Task: estimate the DFT-r2SCAN result for Sc₅Sb₃S in P6₃/mcm, #193.
Answer: unit cell dimension a 8.456 Å and cell parameter along the c axis 6.188 Å

Task: estimate the DFT-r2SCAN result for a (100)-oriented SrCoRuGe₂ surface in I-4m2, #119 (4.1 Å film).
Answer: surface formation energy 1.35 J m⁻²

Q: What does DFT-HSE06 give for a (100)-oriented Hf₄RuRh₃ surface in I4/mmm, #139 (9.0 Å film) (remark: doubtful: it includes the strain energy of another functional's geometry)?
A: The surface formation energy is 1.66 J m⁻².

Q: What does DFT (LDA) give for Bi4Ge3O12 in I-43d?
A: The calculated largest Eg near the Fermi energy is 3.552 eV and the calculated highest occupied to lowest unoccupied eigenvalue gap is 3.552 eV.
In experiments on it, the band gap is 4.1 eV (eulytite, 298 K, approximate value).

Task: estimate the r2SCAN+SOC result for a neutral vacancy on the gallium sublattice in Mg₃Pd₂AuGa₃ in P-62m, #189 (27-atom cell).
Answer: N(E) within ~0.4 eV of EF 0.321 states/eV per atom

Q: What does DFT-PBEsol give for La₂TaN₃O in Immm, #71?
A: The wavenumber of the lowest-lying optical phonon at the Brillouin zone centre (negative if imaginary) is -388.9 cm-1.

Q: What does DFT-PBEsol give for MnNi4Ge in C2/m?
A: The isotropic aggregate VP is 5.748 km/s, the transverse elastic wave velocity in the polycrystal is 2.868 km/s and the Debye temperature from elastic wave velocities is 430.4 K.

Q: What does DFT-r2SCAN give for a neutral vacancy on the aluminum sublattice in W₅AlN₆ in P3m1, #156 (48-atom cell, from the pure elements)?
A: The ΔEf is 4.72 eV.

Task: estimate the DFT-PBEsol result for a (100)-oriented Co₂PdSi₂ surface in P4/mbm, #127 (13.2 Å film).
Answer: electron work function 4.91 eV

Q: What does DFT-r2SCAN give for YAu₈Al₂ in C2/m, #12?
A: The min. internuclear distance is 2.637 Å.

Q: What does PET-OMat-S+D3(BJ) (machine-learned potential) give for the (010) surface of Al5As3Sb2 in Cm (8.3 Å film)?
A: The surface formation energy is 0.83 J m⁻².

Q: What does EAM (force field) give for Ag₂Pd₃ in Fmmm, #69?
A: The V/N is 15.5 Å^3/atom.

Task: estimate the DFT-HSE06 result for Ti substituting for Sc in Li2ScMnS4 in P2/m (1 in 4).
Answer: ΔE_sub 0.75 eV

Task: estimate the DFT-HSE06 result for a (11-20)-oriented SnGe₄S₃Te₂ surface in R3m, #160 (8.1 Å film).
Answer: CBM depth below vacuum 3.83 eV

Q: What does DFT (LDA) give for a neutral titanium-on-bismuth antisite in Ti₄CuBi₂ in C2/c, #15 (28-atom cell, from the pure elements) (remark: doubtful: it includes the strain energy of another functional's geometry)?
A: The ΔEf is 1.94 eV.

Task: estimate the DFT-r2SCAN result for a niobium dopant on a titanium site in MgTiTa₂O₈ in C2, #5 (1 in 4).
Answer: total spin magnetic moment of the cell 1 μ_B

Q: What does DFT-PBEsol give for a neutral palladium-on-aluminum antisite in Pt₂PdAl in P4/mbm, #127 (32-atom cell)?
A: The N(E) within ~0.4 eV of EF is 0.779 states/eV per atom.

Task: estimate the DFT-HSE06 result for a neutral vacancy on the palladium sublattice (11-fold site) in Pd₅AuAs in P4/mmm, #123 (28-atom cell).
Answer: N(E) within ~0.4 eV of EF 0.366 states/eV per atom

Q: What does PET-OMAD-S (machine-learned potential) give for Mg5Zr2Ta2 in Immm?
A: The bulk elastic modulus is 60 GPa.

Task: estimate the PET-OMat-S (machine-learned potential) result for CoNi₂CuPt in C2, #5.
Answer: E_f -0.03 eV per atom

Q: What does DFT (LDA) give for Sr₃SeS₂ in P-3m1, #164?
A: The hole conductivity effective mass (directional harmonic mean) is 0.495 m0.

Task: estimate the SG4 result for a neutral vacancy on the ruthenium sublattice (next to 4 Al and 4 Ta) in TiTa₂Ru₆Al₃ in P-3m1, #164 (36-atom cell).
Answer: N(E) within ~0.4 eV of EF 0.497 states/eV per atom

Task: estimate the DFT-HSE06 result for a (110)-oriented Y₂CuGa surface in P4/mmm, #123 (12.1 Å film).
Answer: calculated band gap 0.00 eV

Q: What does optB88-vdW give for BaSrAl₄S₄Se₄ in C222, #21?
A: The calculated band gap is 3.27 eV.

Task: estimate the DFT-HSE06 result for a (11-20)-oriented In₄NP₃ surface in P3m1, #156 (4.0 Å film).
Answer: calculated band gap 2.65 eV

Q: What does DFT-r2SCAN give for BaSrUCoO₆ in F-43m, #216 (remark: doubtful)?
A: The calculated band gap is 0.00 eV.

Task: estimate the DFT-HSE06 result for a mercury dopant on a silver site (site 2 of 4) in AgVO₃ in P1, #1 (1 in 8) (remark: doubtful: it includes the strain energy of another functional's geometry).
Answer: ΔE_sub 0.95 eV

Task: estimate the DFT-r2SCAN result for a (11-20)-oriented Na₂TaVSe₄ surface in P-6m2, #187 (8.6 Å film).
Answer: net spin moment 0.25 Bohr magnetons per atom

Task: estimate the r2SCAN+SOC result for a neutral platinum-on-zinc antisite (site 2 of 2) in TaPt₄Zn₃ in P4/mmm, #123 (32-atom cell, from the pure elements).
Answer: ΔEf 1.09 eV

Q: What does DFT-PBEsol give for Ru₂Rh₂NiAl₅ in P4mm, #99 (remark: without LO-TO splitting)?
A: The highest phonon wavenumber at q = 0 (without LO–TO splitting) is 395 cm-1.

Q: What does DFT-PBEsol give for a scandium dopant on a strontium site in BaSrTiNbO₆ in F-43m, #216 (1 in 4)?
A: The unit cell dimension a is 7.985 Å and the ΔV_atom/V_atom is 0.068 %.

Task: estimate the evGW0@r2SCAN result for two-layer pseudowollastonite (CaSiO₃).
Answer: calculated largest Eg near the Fermi energy 7.605 eV and calculated highest occupied to lowest unoccupied eigenvalue gap 7.605 eV